Computed values

K4AuI2Cl [Imma] | DFT-HSE06 | crystal density 3.273 g/cm³ | avg. NN distance r_NN 3.374 Å | cell length a 9.720 Å | b 9.747 Å | lattice parameter c 13.77 Å
copper germanium selenide [Cm] | DFT-PBEsol | crystal density 5.658 g/cm³ | avg. NN distance r_NN 2.365 Å | cell length a 6.852 Å | b 11.78 Å | lattice parameter c 6.742 Å | conventional unit cell angle β 109.7 degrees [measured: Cu2GeSe3 (ZnS type): density = 5.65 g/cm³ (directly measured, not X-ray)]